Simulation summary

According to AM05, V2Mn2C3 [C2/m, monoclinic] has a near-Fermi-level density of states (DOS, window half-width ≈ 0.2 eV) of 0.760 states/eV per atom, a DOS spin polarization near EF of 16.15 % and a largest atomic spin magnetic moment of 1.944 μ_B. At the DFT-r2SCAN level, Mn8Sn [I4/mmm] (-1% uniaxial strain along [001]) shows a near-Fermi-level density of states (DOS, window half-width ≈ 0.2 eV) of 0.999 states/eV per atom, an energy relative to the unstrained structure of 0.682 meV per atom and a σ_uniaxial (tensile > 0) of -1.754 GPa.